r2SCAN+rVV10 run on a shorted capacitor of polar (Pca21) ZrO2 (001) between W(110) electrodes, 8 cation planes thick, bcc W strained to fit the film, abrupt single-domain model, polarization counted from cubic fluorite, with 1/2 O removed and 1/2 N added for each outermost cation at its top interface, polarized toward the top interface, at the interface that the polarization points away from (remark: not checked against measurements) finished: out-of-plane separation Δz between the film's outermost cations and the electrode's terminating plane = 2.78 angstrom, first-layer buckling of the electrode = 0.22 angstrom, areal charge density σ of the nearer electrode half from Bader analysis = 2.99 e/nm², average net Bader charge of the outermost O in the film = -1.26 e, z(outermost O) − z(outermost cations) in the film (z pointing outward) = 1.39 angstrom
r2SCAN+rVV10 run on zero-bias junction of FE Hf0.5Zr0.5O2(001) (Pca2_1) with Ti-terminated TiN(111) on both sides, 8 cation planes thick, ordered alloy, rock-salt TiN strained to fit the film, single domain, polarization counted from cubic fluorite, with Si in place of all the outermost cations at its top interface, polarized away from the top interface, at the interface that the polarization points toward (remark: not checked against measurements; an interface reacted; the film became distorted at an interface; the film reconstructed here) finished: out-of-plane separation Δz between the film's outermost cations and the electrode's terminating plane = 2.64 angstrom, first-layer buckling of the electrode = 0.18 angstrom, areal charge density σ of the nearer electrode half from Bader analysis = 5.94 e/nm², average net Bader charge of the outermost O in the film = -1.41 e, z(outermost O) − z(outermost cations) in the film (z pointing outward) = 1.55 angstrom
r2SCAN+rVV10 run on zero-bias junction of FE HfO2(001) (Pca2_1) with Ti-terminated TiN(111) on both sides, 8 cation planes thick, rock-salt TiN strained to fit the film, abrupt single-domain model, polarization counted from cubic fluorite, with 1/2 O removed for each outermost cation at its top interface, polarized away from the top interface, at the interface that the polarization points away from (remark: not checked against measurements) finished: out-of-plane separation Δz between the film's outermost cations and the electrode's terminating plane = 2.71 angstrom, first-layer buckling of the electrode = 0.09 angstrom, areal charge density σ of the nearer electrode half from Bader analysis = 3.51 e/nm², average net Bader charge of the outermost O in the film = -1.41 e, z(outermost O) − z(outermost cations) in the film (z pointing outward) = 1.58 angstrom
r2SCAN+rVV10 run on short-circuited metal-insulator-metal stack (metal: Pd(001), insulator: wurtzite Al0.67Sc0.33N(0001)), 8 cation planes thick, zigzag-chain ordering of the rarer cation, fcc Pd adapted to the film's in-plane lattice, abrupt single-domain, at the interface that P is pointing toward (remark: not checked against measurements; the electrode is strained by up to 6.7%; an electrode reconstructed) finished: out-of-plane separation Δz between the film's outermost cations and the electrode's terminating plane = 2.10 angstrom, first-layer buckling of the electrode = 0.67 angstrom, areal charge density σ of the nearer electrode half from Bader analysis = -4.86 e/nm², average net Bader charge of the outermost N in the film = -2.15 e, z(outermost N) − z(outermost cations) in the film (z pointing outward) = -0.45 angstrom
r2SCAN+rVV10 run on short-circuited Rh(001)/PbZr0.5Ti0.5O3(001)/Rh(001) capacitor with a tetragonal P4mm film, 16 cation planes thick, ending in (Zr,Ti)O2 below and PbO above, ordered alloy, fcc Rh strained to fit the film, single domain, polarized away from the top interface, at the interface that the polarization points toward (remark: not checked against measurements; the electrode is strained by up to 6.0%; an interface reacted) finished: out-of-plane separation Δz between the film's outermost cations and the electrode's terminating plane = 2.32 angstrom, first-layer buckling of the electrode = 0.60 angstrom, areal charge density σ of the nearer electrode half from Bader analysis = -1.74 e/nm², average net Bader charge of the outermost O in the film = -1.25 e, z(outermost O) − z(outermost cations) in the film (z pointing outward) = -0.13 angstrom
r2SCAN+rVV10 run on zero-bias MIM junction of FE Hf0.5Zr0.5O2(001) (Pca2_1) with W(110) on both sides, 8 cation planes thick, ordered alloy, bcc W strained to fit the film, abrupt single-domain model, polarization counted from cubic fluorite, with Pt in place of the metal of the electrode's first plane at its top interface, polarized away from the top interface, at the interface that the polarization points away from (remark: not checked against measurements; an electrode reconstructed) finished: out-of-plane separation Δz between the film's outermost cations and the electrode's terminating plane = 3.17 angstrom, first-layer buckling of the electrode = 0.07 angstrom, areal charge density σ of the nearer electrode half from Bader analysis = 1.12 e/nm², average net Bader charge of the outermost O in the film = -1.18 e, z(outermost O) − z(outermost cations) in the film (z pointing outward) = 1.21 angstrom
r2SCAN+rVV10 run on zero-bias junction of FE Hf0.5Zr0.5O2(001) (Pca2_1) with O-terminated RuO2(100) on both sides, 8 cation planes thick, ordered alloy, rutile RuO2 strained to fit the film, abrupt single-domain model, polarization counted from cubic fluorite, with 1/2 O removed for each outermost cation at its top interface, polarized toward the top interface, polarity named as it started, at the interface that the polarization points away from (remark: not checked against measurements; the film didn't stay uniform, so its phase and any polarization are only the starting ones; the relaxation didn't fully converge; an electrode reconstructed; the film reconstructed here) finished: out-of-plane separation Δz between the film's outermost cations and the electrode's terminating plane = 1.58 angstrom, first-layer buckling of the electrode = 0.50 angstrom, areal charge density σ of the nearer electrode half from Bader analysis = -1.77 e/nm², average net Bader charge of the outermost O in the film = -1.14 e, z(outermost O) − z(outermost cations) in the film (z pointing outward) = 1.33 angstrom
r2SCAN+rVV10 run on zero-bias MIM junction of FE Hf0.5Zr0.5O2(001) (Pca2_1) with Mo(110) on both sides, 8 cation planes thick, ordered alloy, bcc Mo strained to fit the film, abrupt single-domain model, polarization counted from cubic fluorite, with Mo in place of all the outermost cations and 1 O added for each outermost cation at its top interface, polarized toward the top interface, at the interface that the polarization points toward (remark: not checked against measurements; the film reconstructed here) finished: out-of-plane separation Δz between the film's outermost cations and the electrode's terminating plane = 2.68 angstrom, first-layer buckling of the electrode = 0.33 angstrom, areal charge density σ of the nearer electrode half from Bader analysis = 7.21 e/nm², average net Bader charge of the outermost O in the film = -1.03 e, z(outermost O) − z(outermost cations) in the film (z pointing outward) = 1.51 angstrom
r2SCAN+rVV10 run on short-circuited metal-insulator-metal stack (metal: V(110), insulator: wurtzite Al0.75Sc0.25N(0001)), 8 cation planes thick, ordered alloy with zigzag chains of the rarer cation, bcc V strained to fit the film, single domain, at the interface that the polarization points away from (remark: not checked against measurements; the electrode is strained by up to 5.3%; an interface reacted) finished: out-of-plane separation Δz between the film's outermost cations and the electrode's terminating plane = 2.30 angstrom, first-layer buckling of the electrode = 0.50 angstrom, areal charge density σ of the nearer electrode half from Bader analysis = 8.81 e/nm², average net Bader charge of the outermost N in the film = -1.99 e, z(outermost N) − z(outermost cations) in the film (z pointing outward) = 3.30 angstrom
r2SCAN+rVV10 run on short-circuited metal-insulator-metal stack (metal: Mo(110), insulator: wurtzite Al0.67Sc0.33N(0001)), 8 cation planes thick, ordered alloy with zigzag chains of the rarer cation, bcc Mo strained to fit the film, single domain, with Si in place of all the outermost cations at its top interface, polarized toward the top interface, at the interface that the polarization points toward (remark: not checked against measurements; the film reconstructed here) finished: out-of-plane separation Δz between the film's outermost cations and the electrode's terminating plane = 2.22 angstrom, first-layer buckling of the electrode = 0.24 angstrom, areal charge density σ of the nearer electrode half from Bader analysis = 1.15 e/nm², average net Bader charge of the outermost N in the film = -2.24 e, z(outermost N) − z(outermost cations) in the film (z pointing outward) = -0.49 angstrom
r2SCAN+rVV10 run on shorted capacitor of polar (Pca21) Hf0.5Zr0.5O2 (001) on Ti-ended TiN(111) and under RuAl(110), 8 cation planes thick, ordered alloy, rock-salt TiN and CsCl-type RuAl strained to fit the film, abrupt single-domain model, polarization counted from cubic fluorite, polarized toward the top interface, at the interface that the polarization points away from (remark: not checked against measurements) finished: out-of-plane separation Δz between the film's outermost cations and the electrode's terminating plane = 2.80 angstrom, first-layer buckling of the electrode = 0.15 angstrom, areal charge density σ of the nearer electrode half from Bader analysis = 6.24 e/nm², average net Bader charge of the outermost O in the film = -1.40 e, z(outermost O) − z(outermost cations) in the film (z pointing outward) = 1.70 angstrom
r2SCAN+rVV10 run on shorted capacitor of polar (Pca21) Hf0.5Zr0.5O2 (001) on Ti-ended TiN(111) and under Ta-ended TaN(111), 8 cation planes thick, ordered alloy, rock-salt TiN and rock-salt TaN strained to fit the film, abrupt single-domain model, polarization counted from cubic fluorite, polarized toward the top interface, at the interface that the polarization points away from (remark: not checked against measurements) finished: out-of-plane separation Δz between the film's outermost cations and the electrode's terminating plane = 2.80 angstrom, first-layer buckling of the electrode = 0.16 angstrom, areal charge density σ of the nearer electrode half from Bader analysis = 6.12 e/nm², average net Bader charge of the outermost O in the film = -1.40 e, z(outermost O) − z(outermost cations) in the film (z pointing outward) = 1.70 angstrom
r2SCAN+rVV10 run on (0001)-oriented wurtzite Ga0.67Sc0.33N between short-circuited iridium-terminated IrAl(001) electrodes, 8 cation planes thick, ordered alloy with zigzag chains of the rarer cation, CsCl-type IrAl strained to fit the film, abrupt single-domain model, at the interface that the polarization points toward (remark: not checked against measurements) finished: out-of-plane separation Δz between the film's outermost cations and the electrode's terminating plane = 2.09 angstrom, first-layer buckling of the electrode = 0.16 angstrom, areal charge density σ of the nearer electrode half from Bader analysis = -3.14 e/nm², average net Bader charge of the outermost N in the film = -1.61 e, z(outermost N) − z(outermost cations) in the film (z pointing outward) = -0.29 angstrom
r2SCAN+rVV10 run on zero-bias junction of FE HfO2(001) (Pca2_1) with C-terminated TiC(111) on both sides, 8 cation planes thick, rock-salt TiC strained to fit the film, single domain, polarization counted from cubic fluorite, at the interface that the polarization points away from (remark: not checked against measurements; an electrode reconstructed; an interface reacted) finished: out-of-plane separation Δz between the film's outermost cations and the electrode's terminating plane = 1.69 angstrom, first-layer buckling of the electrode = 0.91 angstrom, areal charge density σ of the nearer electrode half from Bader analysis = 3.30 e/nm², average net Bader charge of the outermost O in the film = -1.29 e, z(outermost O) − z(outermost cations) in the film (z pointing outward) = 2.20 angstrom